At the HSE06 ΔSCF on r2SCAN+rVV10 geometries level, an O atom (bonded to C and Al; accepting an H bond from N) of intact adsorbed AlMe2(OiPr) on NH$_2$/H-terminated Si(100)-(2×1) (one of each per dimer, all NH$_2$ on the same side of the dimer row) (θ = 0.85 nm⁻²) (remark: its lab check passed, but had no case like this) shows an O 1s core ionization energy (relative to the vacuum level of the surface with no adsorbate, calibrated using one experimental peak) of 534.61 eV.
According to DFT-PBEsol, the band of the N-C stretch of CH2 bonded to C and N (mixed with the C-C stretch of CH3 bonded to C; the 3rd highest in wavenumber of 4 such; 2 modes per cell) at the reacting site after the step Hf(NEtMe)4 → Hf(NEtMe)3* + NEtMe* on clean β-Si$_3$N$_4$(0001) slab (supercell cross-section 1.5 nm²) (remark: such values missed their lab check in r2SCAN+rVV10; the product may have lower forms) has an intensity-weighted mean harmonic frequency of 864 cm-1.